Simulation summary

Task: estimate the r2SCAN on HSE06 geometries result for platinum incorporated on the magnesium sublattice in rock salt magnesium oxide (charge -1, spin 1/2, about D4h symmetry, nucleus: Mg with 6 O at 1.99 to 2.12 Å, 4.23 Å from the atom with the most spin, mean of 4 alike).
Answer: ²⁵Mg quadrupolar coupling constant C_Q -4.76 MHz and integrated spin magnetization in the atom's Voronoi volume 0.007 electrons